- scandium orthoaluminate (ScAlO<sub>3</sub>) [R32, No. 155]: LDA effective mass of electrons 1.78 m0
- ScMgKN<sub>2</sub> [P-4m2, No. 115], at 3 GPa: PBEsol effective mass of electrons 0.41 m0
- Al<sub>4</sub>TeSe<sub>2</sub>S [P3m1, No. 156]: r2SCAN effective mass of electrons 0.71 m0
- Sn<sub>2</sub>Ge<sub>2</sub>SeTe<sub>3</sub> [Cm, No. 8], +1.5% uniaxial strain along [001], other dimensions held: PBE (remark: doubtful: the gap is so narrow that the bands may be inverted) effective mass of electrons 0.16 m0
- SnPbO<sub>2</sub> [Cmc2<sub>1</sub>, No. 36], at 3 GPa: r²SCAN+rVV10 (remark: doubtful: the k-points may have missed a band edge, or a crossing of bands) effective mass of electrons 0.26 m0
- potassium hexafluoronickelate (K<sub>2</sub>NiF<sub>6</sub>) [Fm-3m, No. 225]: PBEsol effective mass of electrons 2.72 m0
- Pb<sub>8</sub>SSe<sub>5</sub>Te<sub>2</sub> [Pm, No. 6]: rev-vdW-DF2 (remark: doubtful: the gap is so narrow that the bands may be inverted) effective mass of electrons 0.17 m0
- thortveitite (scandium pyrosilicate), +1% biaxial strain in the (001) plane: LDA effective mass of electrons 1.99 m0
- Sn<sub>2</sub>HfSiO<sub>8</sub> [Pmmm, No. 47], -1% biaxial strain in the (001) plane: PBE effective mass of electrons 0.30 m0
- half-Heusler FeTaSb [F-43m, No. 216]: r²SCAN+rVV10 effective mass of electrons 0.35 m0
- WSnO<sub>5</sub> [Pm, No. 6], +0.8% biaxial strain in the (001) plane: PBEsol (remark: doubtful) effective mass of electrons 0.57 m0
- Se5S [P1], -2% uniaxial strain along [001]: LDA effective mass of electrons 0.10 m0
- Zr<sub>2</sub>CaPbO<sub>6</sub> [P4/mmm, No. 123]: r2SCAN effective mass of electrons 0.70 m0
- BaYbPI [R3m]: PBE effective mass of electrons 0.48 m0
- Sn<sub>2</sub>AlLiO<sub>6</sub> [R3, No. 146], +2.4% biaxial strain in the (0001) plane: PBEsol effective mass of electrons 0.28 m0
- Zr<sub>3</sub>HfO<sub>8</sub> [P-4m2, No. 115], -2.4% biaxial strain in the (001) plane: rSCAN effective mass of electrons 0.97 m0
- C5Si [P3m1], +1.5% biaxial strain in the (0001) plane, other dimensions held: non-SCC DFTB+LJ (tight binding) effective mass of electrons 0.58 m0
- ZrHf<sub>2</sub>GeO<sub>8</sub> [Amm2, No. 38]: PBEsol effective mass of electrons 0.73 m0
- SrSi<sub>6</sub>N<sub>8</sub> [Imm2, No. 44]: r2SCAN effective mass of electrons 1.64 m0
- TiSi<sub>2</sub>O<sub>6</sub> [C2, No. 5], -1% biaxial strain in the (001) plane: PBE (remark: doubtful) effective mass of electrons 5.85 m0
- PbSi<sub>3</sub>C<sub>4</sub> [Cm, No. 8], on the lattice of SnSi3C4: PW91 effective mass of electrons 0.50 m0
- RbLiMgF4 [P4/mmm], at 8 GPa: LDA effective mass of electrons 0.56 m0
- Sn2BiNbO6 [Pmm2]: PBEsol effective mass of electrons 0.66 m0
- Al<sub>3</sub>AsSb<sub>2</sub> [Cc, No. 9]: PBE (remark: doubtful) effective mass of electrons 0.34 m0
- GaIn<sub>2</sub>P<sub>3</sub> [P3m1, No. 156], -0.75% uniaxial strain along [0001]: PBEsol effective mass of electrons 0.07 m0
- Zr<sub>2</sub>PbBaO<sub>6</sub> [Pmm2, No. 25]: r2SCAN effective mass of electrons 0.72 m0
- Se [P3121], +2% uniaxial strain along [11-20]: LDA effective mass of electrons 0.07 m0
- TiGe3C4 [P3m1]: WC effective mass of electrons 0.47 m0
- AlGaO<sub>3</sub> [R-3c, No. 167]: r2SCAN effective mass of electrons 0.34 m0
- B<sub>2</sub>Al<sub>5</sub>As<sub>5</sub>Sb<sub>2</sub> [R3m, No. 160]: PBEsol effective mass of electrons 0.39 m0
- tetragonal trizinc diphosphide, -3% uniaxial strain along [110], other dimensions held: PBE (remark: doubtful: the gap is so narrow that the bands may be inverted) effective mass of electrons 0.19 m0
- MgPbO<sub>2</sub> [P4/nmm, No. 129]: AM05 effective mass of electrons 0.31 m0